Formula & System & Functional & Remark & Log10 of the uptake rate on Mo(110) over that on chlorinated cristobalite (150 °C) & Log10 of the uptake rate on Mo(110) over that on chlorinated cristobalite (250 °C) & Log10 of the uptake rate on Mo(110) over that on chlorinated cristobalite (350 °C) \\
\hline
bare Mo(110) versus α-cristobalite SiO2(101) with 4.9 Cl per nm² & initial uptake of bis(ethylbenzene)molybdenum with no inhibitor, precursor at 10 Pa & transition-state theory on optB88-vdW//r2SCAN+rVV10 (no better than guessing on published processes) & r2SCAN+rVV10 missed its lab check on sticking probabilities; first steps on ideal surfaces, not a film's selectivity; this approach missed its lab check on selectivity; uptake on Mo(110) may be too high; uptake on chlorinated cristobalite is rough & 24.5 & 20.6 & 18.0 \\